First-principles data

| Formula | Symmetry | Case | Method | Remark | Result |
|---|---|---|---|---|---|
| FeNa<sub>2</sub>O<sub>6</sub>Os | P2<sub>1</sub>/c | - | the RPA on the volume (on r²SCAN's orbitals) | - | RPA atomic volume 10.98 Å³/atom |
| PtTe<sub>5</sub>TiY | P2<sub>1</sub>/m | - | r²SCAN+rVV10 | - | mean atomic volume 27.6 Å³/atom |
| BCo<sub>8</sub> | Fm-3m | - | r2SCAN | - | bulk modulus B 219 GPa |
| MnO<sub>3</sub>Se | Pnma | - | r²SCAN+U | - | bulk modulus B 88 GPa |
| Cr<sub>3</sub>Li<sub>11</sub>O<sub>18</sub>Ti<sub>4</sub> | C2/m | - | r²SCAN+U | - | bulk modulus B 124 GPa |
| Cu2WO6 | P42/mnm | no spin | r2SCAN | - | mean atomic volume 10.3 Å³/atom |
| ISV | Pnma | - | HSE06 | - | calculated minimum direct energy gap 1.16 eV |
| F<sub>6</sub>SiSr | R-3 | - | r2SCAN | - | density ρ 3.48 g/cc; formation energy ΔE<sub>cp</sub> relative to the most competing phases 31 meV per atom; cohesive energy per atom 5.22 eV/atom |
| Li<sub>6</sub>Mn<sub>2</sub>N<sub>2</sub>OS | Pc | - | PBE0 | - | calculated band gap 2.73 eV |
| FeMoO4 (iron(II) molybdate) | P-42_1m, no. 113 | - | a test of r²SCAN+U's magnetic order (no splitting calculated) | not an altermagnet | mean AM spin splitting at the HSE06 level 0.000 eV |
| Cu<sub>2</sub>OsZn<sub>3</sub> | Cmmm | - | r2SCAN | - | mean atomic volume 12.8 Å³/atom |
| CuMgO2 | I41/amd | - | r2SCAN | - | calculated minimum direct energy gap 1.68 eV |